DFT results

When an In atom (bonded to 5 O; 2.94 Å from the defect) at interstitial H (charge +1; as a hydroxyl; nearest metals Zn at 2.2 Å, Zn at 2.4 Å, Zn at 2.7 Å, In at 2.7 Å and In at 2.9 Å) in am-InGaZnO4 is calculated with LAK on r2SCAN geometries (remark: such values missed their lab check, which had only other elements; a learned potential made the glass; the sign means little, as η is near 1), the ¹¹⁵In NQCC (C_Q) is 217 MHz.